LDA run on monoclinic Nb2Mo3 [No. 12] finished: density of states within about 0.2 eV of the Fermi energy = 0.554 states/eV per atom
PBE run on hexagonal Lu8Te [No. 189], [11-20] axis strained uniaxially by -3% finished: density of states within about 0.2 eV of the Fermi energy = 1.011 states/eV per atom, strain energy = 6.954 meV/atom, uniaxial stress (tension positive) = -2.608 GPa
PBE+D3(BJ) run on hexagonal TiZrS4 [No. 187] (remark: doubtful) finished: density of states within about 0.2 eV of the Fermi energy = 0.299 states/eV per atom
WC run on trigonal AuBSe2 [No. 156], (0001) in-plane biaxial strain of -3% finished: density of states within about 0.2 eV of the Fermi energy = 0.218 states/eV per atom
PBE run on rhombohedral Si2CGe [No. 160], +1.5% [11-20] uniaxial strain, lateral dimensions fixed finished: density of states within about 0.2 eV of the Fermi energy = 0.210 states/eV per atom, strain energy = 0.999 meV/atom, uniaxial stress (tension positive) = 1.752 GPa
PBEsol run on cubic Cd2SrIrO6 [No. 225] finished: density of states within about 0.2 eV of the Fermi energy = 0.443 states/eV per atom
PBE run on orthorhombic Sc2TaNbAg4 [No. 25] finished: density of states within about 0.2 eV of the Fermi energy = 1.142 states/eV per atom
PW91 run on cubic V (vanadium) [No. 229] finished: density of states within about 0.2 eV of the Fermi energy = 1.797 states/eV per atom, avg. Fermi velocity vF = 3.900 10⁵ m/s, direction-averaged Drude plasma frequency = 8.116 eV, ρ × λ (directional average) = 3.468 10⁻¹⁶ Ω m² [expt.: plasma energy = 5.29 eV (from infrared Drude fit, optical)]
PBE+D3 run on trigonal InGa2SbAs2 [No. 156] (remark: doubtful) finished: density of states within about 0.2 eV of the Fermi energy = 0.032 states/eV per atom
PBEsol run on Ti2SiGe [C2/m] finished: density of states within about 0.2 eV of the Fermi energy = 0.523 states/eV per atom
PBEsol run on trigonal Co2NiAl6 [No. 164] finished: density of states within about 0.2 eV of the Fermi energy = 0.601 states/eV per atom
LDA run on rutile CrO2 [P42/mnm] finished: density of states within about 0.2 eV of the Fermi energy = 0.286 states/eV per atom, spin polarization P close to the Fermi level = 99.81 %, max. atomic spin moment ms = 1.719 μB
r²SCAN+rVV10 run on rock-salt HfN [Fm-3m] finished: density of states within about 0.2 eV of the Fermi energy = 0.292 states/eV per atom, avg. Fermi velocity vF = 11.25 10⁵ m/s
LDA run on rhombohedral Ni4GeSi3 [No. 146] finished: density of states within about 0.2 eV of the Fermi energy = 0.335 states/eV per atom
PBEsol run on trigonal Ta2W3C2N3 [No. 156], (0001) in-plane biaxial strain of +0.5% finished: density of states within about 0.2 eV of the Fermi energy = 0.172 states/eV per atom, strain energy = 1.278 meV/atom, mean biaxial stress (tension positive) = 4.165 GPa
PBE run on hexagonal YP (yttrium phosphide) [No. 194] finished: density of states within about 0.2 eV of the Fermi energy = 0.037 states/eV per atom, polycrystalline shear modulus in the Voigt-Reuss-Hill approximation = 20.38 GPa, E_Hill = 55.51 GPa, total energy with respect to the NaCl-type structure = 250.2 meV/atom, νH = 0.362